DFT results

When the gas-phase dissociative ionization e⁻ + InMe3(OMe2) → InMe2(OMe2) + CH3⁺ + 2 e⁻ is calculated with PBE0-D3(BJ)//ωB97X-D3(BJ) (remark: not checked against measurements), the thermodynamic threshold (T = 0 K) is 12.70 eV.
When the gas-phase ion-pair formation e⁻ + SiFClBrI → SiFClBr⁺ + I⁻ + e⁻ is calculated with PBE0-D3(BJ)//ωB97X-D3(BJ) (remark: not checked against measurements), the thermodynamic threshold (T = 0 K) is 8.27 eV.
When the gas-phase dissociative ionization e⁻ + BH3(NMe3) → BH3⁺ + NMe3 + 2 e⁻ is calculated with CCSD(T)//ωB97X-D3(BJ) (remark: not checked against measurements), the thermodynamic threshold (T = 0 K) is 13.56 eV.
When the gas-phase ion-pair formation e⁻ + Si(nPr)Cl → Si(nPr)⁺ + Cl⁻ + e⁻ is calculated with CCSD(T)//ωB97X-D3(BJ) (remark: not checked against measurements), the thermodynamic threshold (T = 0 K) is 7.68 eV.
When the gas-phase dissociative ionization e⁻ + nHexNH2 → CH3CH2CH2CH2CH2⁺ (rearranged) + CH2NH2 + 2 e⁻ (parent molecule: hexylamine) is calculated with ωB97M-V//ωB97X-D3(BJ), the thermodynamic threshold (T = 0 K) is 10.27 eV.
When the CrI⁺ + I + 2e⁻ channel in electron ionization of gaseous CrI2 is calculated with PBE0-D3(BJ)//ωB97X-D3(BJ) (remark: not checked against measurements; includes a large, rough spin-orbit shift), the thermodynamic threshold (T = 0 K) is 10.37 eV.
We ran ωB97M-V//ωB97X-D3(BJ) on dissociative electron attachment to gas-phase FeO producing Fe⁻ and O (remark: not checked against measurements; unsure, as CCSD(T) disagrees) and found that its thermodynamic threshold (T = 0 K) is 3.70 eV.
When the gas-phase dissociative electron attachment e⁻ + MoO2Cl2(py) → MoOCl2(py)⁻ + O (py: pyridine) is calculated with r2SCAN-D4//ωB97X-D3(BJ) (remark: not checked against measurements), the thermodynamic threshold (T = 0 K) is 4.08 eV.
We ran ωB97M-V//ωB97X-D3(BJ) on the gas-phase dissociative electron attachment e⁻ + IrHF3 → IrF3 + H⁻ (remark: not checked against measurements) and found that its thermodynamic threshold (T = 0 K) is 1.69 eV.
We ran PBE0-D3(BJ)//ωB97X-D3(BJ) on the electron-attachment-induced cleavage of vapor-phase CuCl(CO) into neutral Cu(CO) and the atomic chlorine anion (remark: not checked against measurements) and found that its thermodynamic threshold (T = 0 K) is 1.38 eV.
When the gas-phase ion-pair formation e⁻ + Hf(OMe)4 → Hf(OMe)3⁺ + OCH3⁻ + e⁻ is calculated with PBE0-D3(BJ)//ωB97X-D3(BJ) (remark: not checked against measurements), the thermodynamic threshold (T = 0 K) is 9.47 eV.
When the H⁺ + CH2CFCH2 + 2e⁻ channel in electron ionization of gaseous CH3CF=CH2 (parent molecule: 2-fluoropropene) is calculated with PBE0-D3(BJ)//ωB97X-D3(BJ), the thermodynamic threshold (T = 0 K) is 17.25 eV.
We ran B2GP-PLYP-D3(BJ)//ωB97X-D3(BJ) on the gas-phase dissociative electron attachment e⁻ + CH2OMe → CH3OCH⁻ + H (parent molecule: methoxymethyl radical) (remark: not checked against measurements) and found that its thermodynamic threshold (T = 0 K) is 3.77 eV.
We ran r2SCAN-D4//ωB97X-D3(BJ) on the gas-phase dissociative ionization e⁻ + Et2S2 → CH3CHSSCH2CH3⁺ + H + 2 e⁻ (parent molecule: diethyl disulfide) (remark: not checked against measurements) and found that its thermodynamic threshold (T = 0 K) is 10.19 eV.
We ran PBE0-D3(BJ)//ωB97X-D3(BJ) on the gas-phase dissociative ionization e⁻ + CaI2 → CaI + I⁺ + 2 e⁻ (remark: not checked against measurements) and found that its thermodynamic threshold (T = 0 K) is 14.00 eV.
We ran ωB97M-V//ωB97X-D3(BJ) on the gas-phase dissociative ionization e⁻ + TMDSO → CH3SiH(O)CH3 + SiHMe2⁺ + 2 e⁻ (parent molecule: 1,1,3,3-tetramethyldisiloxane) (remark: not checked against measurements) and found that its thermodynamic threshold (T = 0 K) is 12.35 eV.
When the gas-phase ion-pair formation e⁻ + AlMe2Ph → AlMe2⁺ + Ph⁻ + e⁻ is calculated with r2SCAN-D4//ωB97X-D3(BJ) (remark: not checked against measurements), the thermodynamic threshold (T = 0 K) is 9.12 eV.
When the gas-phase dissociative ionization e⁻ + POCl → PCl + O⁺ + 2 e⁻ is calculated with ωB97M-V//ωB97X-D3(BJ) (remark: not checked against measurements; unsure, as CCSD(T) disagrees), the thermodynamic threshold (T = 0 K) is 20.41 eV.
We ran PBE0-D3(BJ)//ωB97X-D3(BJ) on the gas-phase dissociative electron attachment e⁻ + Si(iBu)Cl2 → Si(iBu)Cl + Cl⁻ (remark: not checked against measurements) and found that its thermodynamic threshold (T = 0 K) is 0.06 eV.
We ran B2GP-PLYP-D3(BJ)//ωB97X-D3(BJ) on the gas-phase dissociative electron attachment e⁻ + SnMe3Ph → SnMe3⁻ + Ph (remark: not checked against measurements) and found that its thermodynamic threshold (T = 0 K) is 1.94 eV.
When the SH⁺ + La(SH)2 + 2e⁻ fragmentation channel of gas-phase La(SH)3 under electron impact is calculated with PBE0-D3(BJ)//ωB97X-D3(BJ) (remark: not checked against measurements), the thermodynamic threshold (T = 0 K) is 14.36 eV.
When dissociative ionization of gaseous Ru(CO)4(OH2) to Ru(CO)3(OH2)⁺ + CO + 2e⁻ by electron impact is calculated with ωB97M-V//ωB97X-D3(BJ) (remark: not checked against measurements; far from the other functionals), the thermodynamic threshold (T = 0 K) is 7.60 eV.
When the gas-phase ion-pair formation e⁻ + Ni(CO)2(NCMe) → Ni(CO)2⁻ + MeCN⁺ + e⁻ (NCMe: acetonitrile) is calculated with r2SCAN-D4//ωB97X-D3(BJ) (remark: not checked against measurements; the double hybrid and the other functionals disagree), the thermodynamic threshold (T = 0 K) is 12.14 eV.
When the gas-phase dissociative ionization e⁻ + Hnacnac → CH3NC(CH3)CHC(CH3)NH + CH3⁺ + 2 e⁻ (parent molecule: N,N'-dimethyl-2,4-pentanediimine (enamine)) is calculated with ωB97M-V//ωB97X-D3(BJ), the thermodynamic threshold (T = 0 K) is 12.86 eV.
When the gas-phase dissociative ionization e⁻ + GeMe(NH2)3 → Ge(NH2)3⁺ + CH3 + 2 e⁻ is calculated with B2GP-PLYP-D3(BJ)//ωB97X-D3(BJ) (remark: not checked against measurements), the thermodynamic threshold (T = 0 K) is 9.30 eV.
When the electron-impact fragmentation of HfH2Cl gas into the cation HfH2⁺ and the atomic anion Cl⁻ is calculated with CCSD(T)//ωB97X-D3(BJ) (remark: not checked against measurements), the thermodynamic threshold (T = 0 K) is 8.94 eV.
When the electron-impact fragmentation of CoHF gas into the cation CoH⁺ and the atomic anion F⁻ is calculated with B2GP-PLYP-D3(BJ)//ωB97X-D3(BJ) (remark: not checked against measurements), the thermodynamic threshold (T = 0 K) is 9.65 eV.
We ran B2GP-PLYP-D3(BJ)//ωB97X-D3(BJ) on the gas-phase dissociative ionization e⁻ + Nb(NtBu)Br2 → Nb(NtBu)Br⁺ + Br + 2 e⁻ (remark: not checked against measurements) and found that its thermodynamic threshold (T = 0 K) is 11.06 eV.
When the Fe(CO)3⁺ + F + 2e⁻ channel in electron ionization of gaseous FeF(CO)3 is calculated with B2GP-PLYP-D3(BJ)//ωB97X-D3(BJ) (remark: not checked against measurements; a ground state's spin is unsure; spin-contaminated), the thermodynamic threshold (T = 0 K) is 11.21 eV.
When the gas-phase dissociative electron attachment e⁻ + SiMe(SiH3) → Si(SiH3)⁻ + CH3 is calculated with r2SCAN-D4//ωB97X-D3(BJ) (remark: not checked against measurements), the thermodynamic threshold (T = 0 K) is 0.86 eV.
When the gas-phase dissociative ionization e⁻ + Ru(CO)3(NH3) → Ru(CO)3 + NH3⁺ + 2 e⁻ is calculated with PBE0-D3(BJ)//ωB97X-D3(BJ) (remark: not checked against measurements), the thermodynamic threshold (T = 0 K) is 11.47 eV.
We ran ωB97M-V//ωB97X-D3(BJ) on electron-impact ion-pair formation from gas-phase RhH(PF3)3 yielding RhH(PF3)2⁺ and PF3⁻ (remark: not checked against measurements) and found that its thermodynamic threshold (T = 0 K) is 9.94 eV.